Computed values

According to DFT (r2SCAN), Mo3S4 in R-3 has a ΔEf of -0.79 eV/atom.